Calculated properties

Task: estimate the dielectric-dependent PBE0 result for the interface between amorphous Ta$_{0.7}$Ga$_{0.3}$O$_{2.2}$ and Si (remark: a learned potential made the glass; this method failed its lab check).
Answer: calculated electronic band gap of the insulating layer 6.053 eV

Q: What does dielectric-dependent PBE0 give for the interface between amorphous Be$_{0.6}$Hf$_{0.4}$O$_{1.4}$ and Ge (remark: a learned potential made the glass; this method failed its lab check)?
A: The calculated electronic band gap of the insulating layer is 6.952 eV.

Task: estimate the dielectric-dependent PBE0 result for the interface between amorphous La$_{0.5}$Ta$_{0.5}$O$_{1.22}$N$_{0.52}$ and 3C-SiC (remark: a learned potential made the glass; this method failed its lab check).
Answer: calculated electronic band gap of the insulating layer 4.245 eV

Q: What does dielectric-dependent PBE0 give for amorphous Y0.8Al0.2O1.5 on GaAs (remark: a learned potential made the glass; this method failed its lab check)?
A: The calculated electronic band gap of the insulating layer is 6.095 eV.

Task: estimate the dielectric-dependent PBE0 result for the interface between amorphous Hf$_{0.7}$Si$_{0.3}$O$_{1.45}$N$_{0.36}$ and 4H-SiC (remark: a learned potential made the glass).
Answer: calculated electronic band gap of the insulating layer 5.270 eV

Q: What does dielectric-dependent PBE0 give for amorphous Hf2Y2O7 on 4H-SiC (remark: a learned potential made the glass)?
A: The calculated electronic band gap of the insulating layer is 6.185 eV.

Q: What does dielectric-dependent PBE0 give for amorphous Al0.6P0.4O1.16N0.5 on 4H-SiC (remark: a learned potential made the glass)?
A: The calculated electronic band gap of the insulating layer is 6.744 eV.

Q: What does dielectric-dependent PBE0 give for the interface between amorphous Hf$_{0.9}$Lu$_{0.1}$O$_{1.95}$ and Si (remark: a learned potential made the glass; this method failed its lab check)?
A: The calculated electronic band gap of the insulating layer is 6.188 eV.

Task: estimate the dielectric-dependent PBE0 result for amorphous Nb2Si2O9 on Ge (remark: a learned potential made the glass; this method failed its lab check).
Answer: calculated electronic band gap of the insulating layer 6.696 eV

Q: What does dielectric-dependent PBE0 give for the interface between amorphous Zn$_{0.8}$La$_{0.2}$O$_{1.1}$ and GaN (remark: a learned potential made the glass)?
A: The calculated electronic band gap of the insulating layer is 3.637 eV.

Q: What does dielectric-dependent PBE0 give for the interface between amorphous Hf$_{0.7}$Al$_{0.3}$O$_{1.85}$ and AlGaAs$_2$ (remark: a learned potential made the glass; this method failed its lab check)?
A: The calculated electronic band gap of the insulating layer is 6.377 eV.

Q: What does dielectric-dependent PBE0 give for amorphous Sc0.9Ta0.1O1.6 on GaN (remark: a learned potential made the glass)?
A: The calculated electronic band gap of the insulating layer is 5.751 eV.